DFT results

CrHfP(001) surface (Pnma, No. 62), d_slab = 14.9 Å | PBEsol+DMFT | calculated band gap: 0.0 eV